Calculated properties

[r2SCAN+rVV10] free-standing La₂O₃ (0001) thin film of 4 cation layers (hexagonal, P-3m1), indices based on a 3.9 × 3.9 × 6.1 Å unit cell, -2% in-plane biaxial strain, no adsorbates (remark: not checked against measurements): mean interplanar spacing of cation planes 1 and 2 over both film surfaces, indexed from each surface inwards = 3.070 Å, mean interplanar spacing of cation planes 2 and 3 over both film surfaces, indexed from each surface inwards = 3.170 Å
[r2SCAN] Al-terminated θ-CuAl₂(001)/O-terminated α-quartz SiO₂(0001) coincidence interface with W on the Cu site, solute coverage 1 atom per 1.08 nm², 3:5 coincidence cell, 15° rotation, SiO₂ strained 3.5% and -0.4% (remark: this method missed its lab check; an idealized interface, with no sites tried inside the SiO2; the partner has distorted; the conductor would break within itself first; the fracture surfaces are metastable; the bare oxygen-rich face may have a lower form): free-surface minus interface segregation energy per solute atom (Rice-Wang, negative = embrittling), with the solute on the CuAl₂ fracture surface = 0.74 eV, change in work of separation per unit area, solute on the CuAl₂ fracture surface = 0.11 J m⁻²
[r2SCAN] TaB₂ (tantalum diboride) (space group P6/mmm), diffusion of interstitial Be (remark: not checked against measurements; the ideal crystal is unstable in this method): migration barrier in all three dimensions = 2.24 eV, solution energy at the highest saddle point, relative to bulk Be = 7.02 eV, energy of the true interstitial relative to the lowest-energy configuration, in which it occupies a host site = 1.65 eV, E_m for the direct interstitial mechanism, solute never residing on a host site = 0.59 eV
[r2SCAN + defect scattering theory] Al3 Cu2 (space group P3̄m1), C at a vacancy of Cu near Cu on Al's site, replacing one 1a Al atom (remark: not checked against measurements; may depend on the cell's size): Δρ_0,avg/c in the dilute limit = 37.0 μΩ cm per at.%, a-axis residual resistivity per atomic percent in the dilute limit = 32.4 μΩ cm per at.%, residual resistivity increase per at.% of defects along [001], dilute limit = 46.2 μΩ cm per at.%
[r2SCAN+rVV10 with HSE06 band edges] 1T-hafnium(IV) sulfide, Hf-site Au, under the most favourable growth conditions for the dopant, Δμ_Au = -0.03 eV and Δμ_Hf = -5.1 eV relative to the elemental phases (remark: a lower state may be missing; not checked against measurements): formation energy E_f of the defect with charge -3 for a Fermi level at the top of the valence band = 5.57 eV
[PBE0-D3(BJ)//ωB97X-D3(BJ)] SiHI₂NH₂ + NH₃ → SiI₂(NH₂)₂ + H₂ (gas-phase protonolysis) (remark: the same calculation in ωB97M-V missed its lab check on activation energies): 298 K activation enthalpy for the singlet channel measured from the separated-reactant asymptote = 109.6 kJ mol⁻¹
[r2SCAN] O_i near the a-HfO₂/a-SiO₂ interface, 6.0 Å inside a-HfO₂ from interface 1, coordinated by 2 O (q = +2) or 3 Hf (q = -2) (remark: one site in one model; the same calculation in HSE06 missed its lab check): U_eff (q = +1) = 0.20 eV
[rev-vdW-DF2] hydroxylated α-Al₂O₃(0001) with a bridging OH density of 15.3 nm⁻², band of the Al-O stretch of OH bonded to two Al (one mode per cell) at the reacting site after the step O-H* + SiMe3Cl → O-SiMe3* + HCl, lateral cell size 1.4 nm² (remark: not checked against measurements; the product may have lower forms; less sure, as it couples to atoms that were held): IR intensity per cell with the field normal to the surface = 3.1 km/mol
[harmonic transition-state theory on rev-vdW-DF2] bond-breaking step that turns adsorbed CHNC(CH₃)NCH into adsorbed CHNC(CH₃)NC plus hydrogen adatom on Al/Ru-terminated RuAl(110) (remark: this method missed its lab check on barriers): log10 of the forward rate coefficient in s⁻¹ at 200 °C = 10.7, log10 of the forward rate coefficient in s⁻¹ at 300 °C = 11.1, log10 of the forward rate coefficient in s⁻¹ at 400 °C = 11.5, 300 °C reverse rate constant per site at unit coverages, log10(k/s⁻¹) = 4.8
[r2SCAN ΔSCF] β-gallium sesquioxide (space group C2/m), Ga-site Sn next to O-site C, charge -1, on the O site with 4 Ga at 1.87 to 2.07 Å and the Ga site with 6 O at 1.94 to 2.07 Å, atom: C with 3 Ga at 1.88 to 1.97 Å and 1 Sn at 2.06 Å, part of the defect (remark: such values missed their lab check; less sure, as charge may have moved towards the hole): ΔE_B(C 1s) relative to C_i (q = +4) = -11.23 eV, final-state component of the C 1s CLS (vs. C_i with q = +4) = -1.26 eV
[HSE06 on r2SCAN geometries] InGaZnO₄ in the amorphous phase, Ga atom (bonded to 4 O; 2.88 Å from the defect) at an O vacancy with one H 2.7 Å away (charge -1; as H on metal; the missing O was bonded to 1 In and 2 Zn; the metals nearest to the vacant site are Zn at 1.2 Å, Zn at 1.8 Å, In at 2.3 Å, Ga at 2.9 Å and Ga at 2.9 Å) (remark: such values missed their lab check; a learned potential made the glass; metals trap two of the electrons, and in HSE06 such forms are almost never as stable as charge +1): nuclear quadrupole coupling constant C_Q of ⁷¹Ga = 18.7 MHz
[r2SCAN ΔSCF] monoclinic zirconium(IV) oxide (space group P2₁/c), O-site Cl next to O-site C, charge +3, on the O site with 3 Zr at 2.05 to 2.16 Å, atom: Cl with 6 Zr at 2.45 to 3.30 Å and 8 O at 2.74 to 3.09 Å, part of the defect (remark: such values missed their lab check, which had only other elements): Cl 2p core-level shift with respect to Cl_O in the +1 charge state = 0.41 eV, initial-state contribution to the Cl 2p core-level shift relative to substitutional Cl on the O site in charge state +1 = 0.48 eV, final-state contribution to the Cl 2p core-level shift relative to Cl on the O site in charge state +1 = -0.07 eV
[HSE06-D3(BJ)//r2SCAN+rVV10] α-cristobalite SiO₂(101) slab with 4.9 single Si–OH groups per square nanometer of surface, reaction O-AlMe(OiPr)* + H2O → O-AlMe(OH)* + iPrOH (co-reactant's ligand exchange; following O-H* + AlMe2(OiPr) → O-AlMe(OiPr)* + CH4; the grafted Al is bonded to one O and one OH of the surface), periodic cell with a 1.63 nm² cross section (remark: r2SCAN+rVV10 missed its lab check on barriers): activation energy from the adsorbed state = 0.32 eV, saddle-point energy relative to the reactant asymptote = -0.65 eV, ΔE‡_rev (adsorbed products → TS) = 0.11 eV, overall ΔE‡ including the desorption step (greatest rise from any state to any that follows it) = 1.51 eV
[r2SCAN] InSb (F-43m) at a substitutional Te doping level of 4.5×10²⁰ cm⁻³ (Sb-site dopant fraction x = 3.12%), periodic impurity array (q = 0), undoped r2SCAN+rVV10 latt. params., w/o SOC (remark: not checked against measurements): no. of mobile electrons per dopant atom = 1
[PBEsol] B interstitial at the Σ5 (210)[001] symmetric tilt GB in fcc Cu, one boron atom for every 0.14 nm² of grain boundary, elongated normal to it at 0 K with transverse dimensions constrained, 30-site bicrystal of least width 3.6 Å, boundaries separated by 12 Å, strain based on the clean bicrystal's length, positive values tensile: normal stress at 18% strain = 20.3 GPa, normal stress at 21% strain = 21.4 GPa, normal stress at 24% strain = 22.1 GPa, normal stress at 27% strain = 22.6 GPa, normal stress at 28.5% strain = 22.7 GPa
[HSE06] Si (elemental silicon), Sn substitutional next to a Se substitutional, charge +1, spin 1/2, about C3v symmetry, nucleus: Si with 4 Si at 2.35 to 2.36 Å, 5.81 Å from the atom with the most spin, mean of 3 alike (remark: probably depends on the cell's size): net spin within the atom's Voronoi cell = 0.005 electrons, N_s↑ − N_s↓ in the atom's PAW sphere = 0.002 electrons, p-projected spin magnetization within the atom's PAW sphere = 0.001 electrons
[optB88-vdW//rev-vdW-DF2] bond-breaking step that turns adsorbed CH₃CHCH₂ into adsorbed CH₃CCH₂ plus hydrogen adatom on Si/Ti-terminated Ti₅Si₃(0001) (remark: not checked against measurements; the program warned about an electronic state): surface reaction energy ΔE, each adsorbate in its own cell = -1.12 eV
[RPBE//rev-vdW-DF2] decomposition of Al(CH₃)₂Br* to Al(CH₃)Br* + CH₃* on D0₂₃-structured (I4/mmm) ZrAl₃(110) with Al termination (remark: this method puts whole depositions too far uphill): surface reaction energy ΔE, each adsorbate in its own cell = -0.21 eV
[r2SCAN] lattice diffusion of S in Rh (remark: this method missed its lab check): S_Rh–V_Rh pair migration barrier = 1.05 eV, migration barrier of the S interstitial or interstitialcy = 1.87 eV
[transition-state theory on r2SCAN+rVV10] H/Ge(110) surface, H-covered everywhere but the reaction site, reaction PCl3(g) → PCl2* + Cl* (dissociative adsorption) at two bonded surface atoms (bare Ge and bare Ge), 1.36 nm² slab cell (remark: this method missed its lab check on barriers; a lower path may exist): log10(rate/s⁻¹) per free site from the gas at 1 Torr, 300 °C = 2.1, log10(rate/s⁻¹) per free site from the gas at 1 Torr, 400 °C = 2.0, log10(rate/s⁻¹) per free site from the gas at 1 Torr, 500 °C = 1.9, log10 k (s⁻¹) for barrier crossing from the adsorbed state, 300 °C = 9.3, log10 k (s⁻¹) for barrier crossing from the adsorbed state, 400 °C = 9.8, log10 k (s⁻¹) for barrier crossing from the adsorbed state, 500 °C = 10.2
[PBE0-D3(BJ)/SMD//B3LYP-D4] HF-induced rupture of the Zn–O bond of Zn(OH)(H₂O)₂–OSn(OH)₃ in aqueous medium (cluster representing an oxide of In, Ga, Zn or Sn, like IGZO or ITO), 3 additional explicit water molecules, 1 M etchant, pathway in which the metal first binds the incoming group (remark: this method missed its lab check; the change with temperature is unreliable; the metal has fewer neighbors than in many solids, so may react far more easily than its film; the metal may hold too few waters; ωB97M-V's barriers on metals are below measured ones; forms with a further bridge, which can be much lower, were left out): common logarithm of the transition-state theory (TST) rate per bond per second in 1 molar etchant at 80 °C = 7.8
[RPBE//rev-vdW-DF2] SiBrCH₃* → CH₃* + SiBr* step on the Si-terminated ZrSi₂(021) slab (bulk axes ordered c < a < b): reaction barrier measured from the adsorbed reactant = 1.40 eV
[PBEsol on HSE06 geometries] rutile titanium(IV) oxide, Ti-site Ir, charge 0, spin 1/2, about C2h symmetry, nucleus: O with 3 Ti at 1.94 to 1.99 Å, 4.08 Å from the atom with the most spin, mean of 4 alike: isotropic hyperfine interaction with the oxygen-17 nucleus = -0.48 MHz, ¹⁷O anisotropic HFCC A_aniso (A∥ = A_iso + 2A_aniso) = -0.81 MHz, oxygen-17 quadrupole coupling constant (QCC) = 1.00 MHz, net spin within the atom's Voronoi cell = 0.005 electrons
[HSE06 on r2SCAN geometries] amorphous oxide of Ga and Zn in the atomic ratio 1:2, Ga atom (bonded to 4 O; 3.90 Å from the defect) at interstitial H (charge -1; as a hydroxyl; nearest metals Ga at 2.3 Å, Ga at 2.5 Å, Ga at 2.5 Å, Zn at 3.0 Å and Zn at 3.5 Å) (remark: such values missed their lab check; a learned potential made the glass; metals trap two of the electrons, and in HSE06 such forms are almost never as stable as charge +1): nuclear quadrupole coupling constant C_Q of ⁷¹Ga = 11.8 MHz